Calculated properties

Compound  Symmetry  Functional  Result
Sr5Sn3F  I4/mcm  r2SCAN  mean Bader basin volume (Sr) 22.4 Å³; mean Bader basin volume (Sn) 56.0 Å³; mean Bader basin volume (F) 16.6 Å³
CaBiAuSe3  P2_1/m  HSE06  theoretical band gap 0.00 eV
Ti2Pd9Te  P4/mmm  r2SCAN  colour CIELAB (L*) 83; colour CIELAB (a*) 0.00; colour CIELAB (b*) 3; colour CIELAB (C*) 3
DyAuPb  F-43m  r2SCAN  reflectance (450 nm) 53 %; reflectance (550 nm) 57 %; reflectance (633 nm) 57 %; reflectance (650 nm) 57 %
Ba4Cu3TiO9  Pm-3n  r2SCAN  energy above hull 23 meV/atom; cohesive energy 5.24 eV/atom; density 6.33 g/cm³
Mg3Pd3In  R-3m  r2SCAN  field gradient Vzz (Mg) 2.23 ×10²¹ V/m²; field gradient's asymmetry (Mg) 0.07; quadrupole coupling size (Mg) 10.7 MHz; highest NQR line (Mg) 3.21 MHz; field gradient Vzz (Pd) 7.86 ×10²¹ V/m²; field gradient's asymmetry (Pd) 0.16
CaSc2HfS6  R3  r2SCAN + spin-orbit coupling  valence split off energy 0.12 eV; valence spin splitting 0.00 meV; valence spin splitting coefficient α 0.05 eV Å; conduction spin splitting 24 meV
Ca8In2Bi  C2/m  r2SCAN  magnetic moment 0.12 μB per atom
Ca2PdZn  P2_1/m  r2SCAN  reflectance (450 nm) 54 %; reflectance (550 nm) 67 %; reflectance (633 nm) 64 %; reflectance (650 nm) 63 %
BaCoP2O7  P-1  r2SCAN+U  mean Bader charge (Ba) 1.71 e; mean Bader charge (Co) 1.47 e; mean Bader charge (P) 3.87 e; mean Bader charge (O) -1.56 e
HgIn6Te4  P-1  r2SCAN+rVV10  mean Bader basin volume (Hg) 31.7 Å³; mean Bader basin volume (In) 25.4 Å³; mean Bader basin volume (Te) 37.6 Å³
indium tellurate (In2TeO6)  Pnnm  r2SCAN  nearest neighbours (Te–O) 1.91 Å; nearest neighbours (In–O) 2.11 Å
Mg4ZnIn5  P4/mmm  r2SCAN  absorption of a small sphere in water (400 to 700 nm) 4.8 μm²/μm³; absorption of a small sphere in water (700 to 1350 nm) 2.0 μm²/μm³
Ta2V3Si  R-3m  r2SCAN  nearest neighbours (V–V) 2.46 Å; nearest neighbours (V–Si) 2.53 Å; nearest neighbours (Ta–Si) 2.89 Å
Tl3LaPu2S6  C2/m  r2SCAN+rVV10  electron effective mass 29.00 electron masses
Mg2ScSbO6  R3  r2SCAN  gap slope with pressure 42.0 meV/GPa; theoretical gap slope with log volume -7.22 eV; theoretical least direct gap slope with log volume -6.87 eV; hydrostatic bulk modulus 172 GPa